Task: estimate the r2SCAN+rVV10 result for orthorhombic PtLaBa2 (Amm2).
Answer: magnetisation 0.012 T and spin polarisation at Fermi level -4 %